Computed values

* VSnAs<sub>2</sub> in C2/m, monoclinic: r2SCAN+rVV10 ΔH<sub>f</sub> -0.30 eV atom⁻¹
* Ga2TaO5 in P21/c, no spin: r2SCAN ΔH<sub>f</sub> -2.43 eV atom⁻¹
* AlCr2TiN4 in P3m1: r2SCAN ΔH<sub>f</sub> -1.22 eV atom⁻¹
* ZnGa2As2 in Pmm2: r2SCAN+rVV10 ΔH<sub>f</sub> -0.26 eV atom⁻¹
* YZnGaO<sub>4</sub> in P2<sub>1</sub>/c, monoclinic: r2SCAN ΔH<sub>f</sub> -2.59 eV atom⁻¹
* Au2VSb in P-1: r2SCAN+rVV10 ΔH<sub>f</sub> -0.08 eV atom⁻¹
* Bi<sub>2</sub>Ge<sub>2</sub>S<sub>5</sub> in P-3m1, trigonal: r2SCAN+rVV10 ΔH<sub>f</sub> -0.30 eV atom⁻¹
* MnPtO3 in R3c: r2SCAN+U ΔH<sub>f</sub> -1.21 eV atom⁻¹